Computed values

When AuAgNi₆In₄ (space group #156) is calculated with r²SCAN, the volume is 15.0 Å³/atom.